Simulation summary

| Compound | Case | Functional | Remark | C_Q (e²qQ/h) of ¹⁷O [MHz] | Electric field gradient asymmetry parameter |
|---|---|---|---|---|---|
| melt-quenched amorphous InGaZnO4 (quench rate 270 K/ps) | O atom (bonded to 1 Ga and 3 Zn; 3.24 Å from the defect) at an O vacancy (charge 0; the missing O was bonded to 2 In and 2 Zn; nearest metals Zn at 1.7 Å, In at 1.9 Å, In at 2.1 Å, Zn at 2.6 Å and Zn at 3.2 Å) | DFT (r2SCAN) | such values missed their lab check; a learned potential made the glass | 2.61 | 0.50 |